Computed values

When the gas-phase dissociative electron attachment e⁻ + CBrI → CBr⁻ + I is calculated with CCSD(T)//ωB97X-D3(BJ) (remark: not checked against measurements), the thermochemical reaction threshold ΔE(0 K) is 0.53 eV. We ran RPBE on rescaled r²SCAN geometries on F migration by the interstitial mechanism in Ru (P63/mmc) (remark: not checked against measurements; reaching this path from the most stable site may cost more) and found that its Em along [001] (no ZPE) is 0.46 eV and its diffusion barrier along [001] with r2SCAN zero-point correction is 0.45 eV. When a vacuum-separated Hf0.5Zr0.5O2 (010) slab containing 6 cation layers and constructed from the monoclinic structure (space group P21/c) (alternating Hf/Zr planes, under -1.5% in-plane biaxial strain, no adsorbates) is calculated with HSE06 on r²SCAN+rVV10 geometries (remark: this method missed its lab check; the k-mesh can miss a band edge), the ionisation potential from the bulk valence band maximum at the higher-vacuum-level face is 9.10 eV and the ionisation energy from the bulk band edge (face with the lower vacuum level) is 9.07 eV. When a vdW heterojunction of 1L HfSe2 on 1L GaSe with antiparallel AbbA-CbA stacking order (stacking order: bottom → top, anions: uppercase, in-plane lattices: strained to match) is calculated with HSE06-D3(BJ) on r²SCAN+rVV10 geometries (remark: not checked against measurements; sensitive to the layer spacing, which this method didn't relax), the stacking energy relative to AbbA BaC is -23.50 meV per unit cell. When gaseous NbI (name: niobium monoiodide) is calculated with ωB97M-V//ωB97X-D3(BJ) (remark: not checked against measurements; a ground state's spin is unsure; probably a little low, as the bonds to iodine come out too short), the vertical photodetachment energy of the anion is 1.30 eV. We ran r²SCAN+rVV10 on polar orthorhombic (Pca21) HfO2 with Ga on 12.5% of the cation sites and Nb on 12.5% of the cation sites (stress-free, one quasi-random Hf24Ga4Nb4O64 cell) (remark: not checked against measurements) and found that its average ion-clamped dielectric constant ε∞ is 4.90. When the reaction Si-O + H2O → Si-OH + H-O of one molecule with one Si-O bond in non-crystalline Zn2SiO4 (at a representative 1.65 Å Si–O bond, with the attacked Si coordinated by 4 O, and the leaving O by 1 Si and 2 Zn at 117° and 134° to that bond) is calculated with rev-vdW-DF2 on r²SCAN+rVV10 geometries (remark: barely checked against measurements; a learned potential made the glass; other bonds change too; probably about 0.2 eV too low, to judge by coupled cluster on molecules; the search is unsure in glasses with a metal; the highest of 2 saddles; includes the molecule's move from another atom, where it may react more easily), the energy barrier relative to the most stable pre-reaction complex at the bond is 1.90 eV. We ran HSE06-D3(BJ)//r²SCAN+rVV10 with a CCSD(T) cluster correction on the reaction SiH2Cl2(g) → SiH2Cl* + Cl* (dissociative adsorption; SiH2Cl goes to the Ge atom and Cl to the Si atom) at two bonded surface atoms (bare Si and bare Ge) on otherwise H-terminated Si(110) (surface cell area 1.25 nm²) (remark: r2SCAN+rVV10 missed its lab check on barriers) and found that its activation barrier relative to the adsorbed state is 0.24 eV, its ΔE‡ measured from the infinitely separated reactants is -0.17 eV, its reverse barrier is 2.00 eV and its Ea,overall (largest energy increase from any state to a later one) is 0.24 eV. When a Hf substitutional on Ge in rutile germanium dioxide (P42/mnm) (neutral defects, 1 × 10²⁰ cm⁻³, directionally averaged) is calculated with HSE06 (partly with r²SCAN force constants) + T-matrix and Boltzmann transport (remark: the same calculation in r2SCAN missed its lab check), the LTC at room temperature with the defect modelled solely by its mass difference ΔM is 41.3 W/(m·K) and the phonon thermal conductivity at room temperature with defect-induced force-constant changes but no mass difference is 45.1 W/(m·K). We ran r²SCAN ΔSCF on r²SCAN+rVV10 geometries on a surface Ti atom (bonded to 6 Si, and to O and C of the adsorbate; 0.1 Å above the adsorbate-free surface's top heavy atom) beside intact adsorbed CO on bare TiSi2 (001) substrate (C54 phase) (at a coverage of 0.64/nm²) (remark: its lab check passed, but had no case like this; the thin slab distorts; the surface is metastable, as it has a lower form) and found that its Ti 2p3/2 core-level shift with respect to the substrate line is 0.75 eV, its Ti 2p3/2 CLS in the initial-state approximation, relative to the substrate peak is 1.01 eV and its screening component of the substrate-referenced titanium 2p3/2 binding-energy shift is -0.26 eV. We ran ωB97M-V//ωB97X-D3(BJ) on the gas-phase dissociative electron attachment e⁻ + SiMe2(NC4H8) → SiMe2⁻ + NC4H8 (ligand: pyrrolidino) (remark: not checked against measurements) and found that its thermochemical reaction threshold ΔE(0 K) is 2.42 eV. We ran PBEsol + Landauer transport on Ta at the Σ5 (210)[001] symmetric tilt grain boundary of Ir (fcc) (substitutional at Ir site, 3.03 solute atoms/nm²) (remark: the same calculation in r2SCAN missed its lab check on pure metals' clean boundaries; may not be converged) and found that its change in specific resistance relative to the clean grain boundary is 0.206 fΩ m², its resistance-area product is 0.653 fΩ m², its electron reflection coefficient R (mean) is 57.4 % and its Landauer conductance per unit area is 0.8784 ×10¹⁵ S/m². When a N-on-Ga antisite defect in wurtzite gallium nitride (P63mc) (ground-state configuration in each charge state) is calculated with DD-r²SCAN (remark: not checked against measurements), the (0/+) donor level above the valence band is 2.09 eV, the rate of change with pressure of ET − EV for the (+1/0) level is 11 meV/GPa and the pressure derivative of the (+1/0) level depth below the conduction-band minimum is 27 meV/GPa. We ran r²SCAN on a defect pair of a F substitutional on C and a vacant Si site in 4H-silicon carbide (P63mc) (4H polytype, -3 charge state, C1 symmetry) and found that its F-Si bond distance at the defect site is 1.620 Å and its total spin moment m_spin is 0 μB. We ran transition-state theory on HSE06-D3(BJ)//r²SCAN+rVV10 on W(CO)6 adsorbed on a full inhibitor layer of (dimethylamino)trimethylsilane (bound by SiMe3(NMe2) + H* → SiC3H9* + C2H7N; 2.8 per nm²) on a-SiO2 with an OH site density of 4.1 sites/nm² (1.45 nm² slab cell, gas phase at 10 Pa) (remark: not checked against measurements; one patch of a glass that a learned potential made; the slab has a lower form; with estimated vibrations) and found that its log10 of the equilibrium fractional coverage of the molecular (non-dissociated) precursor state at 250 °C, ignoring its reactions is -7.4. When the gas-phase reaction MoOCl4 + Si(OCH3)(OSiH3)3 → MoO(CH3O)Cl3 + SiCl(OSiH3)3 (second reactant: a molecular model of a methoxy group; surface modeled: silica) is calculated with ωB97X-D3(BJ), the Δ‡S at 298 K and 1 bar (singlet PES, referenced to separated reactants) is -239.1 J/(mol K) and the ZPVE term in the enthalpy barrier for the singlet channel with respect to infinitely separated reactants is 6.2 kJ mol⁻¹.